## a-HfO2 (6.7 OH/nm²), tetrakis(dimethylamido)hafnium adsorbed on a full inhibitor layer of (dimethylamino)dimethyl(3,3,3-trifluoropropyl)silane (bound by SiMe2(C2H4CF3)(NMe2) + H* → SiC5H10F3* + C2H7N; 1.7 per nm²), 1.19 nm² supercell
optB88-vdW//r²SCAN+rVV10 results
remark: not checked against measurements; one patch of a glass that a learned potential made
molecular adsorption energy (negative if bound): -1.05 eV

## clean (100) surface of TiN, MoO2Cl2 adsorbed on a full inhibitor layer of methanethiol (bound by MeSH → CH3S* + ½ H2; 6.2 per nm²), 1.78 nm² supercell
r²SCAN+rVV10 results
remark: not checked against measurements; it binds more strongly between the inhibitors; its electronic state is in doubt
molecular adsorption energy (negative if bound): -0.57 eV

## clean W(110), MoO2Cl2 adsorbed on a full inhibitor layer of ethanol (bound by EtOH → C2H5O* + ½ H2; 6.7 per nm²), less one molecule per cell,, 1.48 nm² supercell
r²SCAN+rVV10 results
remark: not checked against measurements; it binds more strongly between the inhibitors; the adsorbed precursor is ionized, so this holds only at about one per cell; the reference layer relaxed to a lower form
molecular adsorption energy (negative if bound): -0.93 eV

## a-SiO2 (4.1 OH/nm²), MoCl5 adsorbed on a full inhibitor layer of (dimethylamino)dimethyl(octyl)silane (bound by SiMe2(nOct)(NMe2) + H* → SiC10H23* + C2H7N; 2.8 per nm²), 1.45 nm² supercell
rev-vdW-DF2//r²SCAN+rVV10 results
remark: not checked against measurements; one patch of a glass that a learned potential made; the slab has a lower form
molecular adsorption energy (negative if bound): -0.80 eV

## bare Cu(111), (1,3-cyclohexadiene)(methylcyclopentadienyl)iridium adsorbed on a full inhibitor layer of aniline (bound by aniline → C6H6N* + ½ H2; 5.4 per nm²), 1.48 nm² cell
rev-vdW-DF2//r²SCAN+rVV10 results
remark: not checked against measurements
molecular adsorption energy (negative if bound): -0.45 eV

## clean Ru(0001), tricarbonyl(trimethylenemethane)ruthenium adsorbed on a full inhibitor layer of (dimethylamino)trimethylsilane (bound by SiMe3(NMe2) → SiC5H14N* + ½ H2; 1.9 per nm²), 1.57 nm² supercell
optB88-vdW//r²SCAN+rVV10 results
remark: not checked against measurements; it binds more strongly between the inhibitors
molecular adsorption energy (negative if bound): -0.55 eV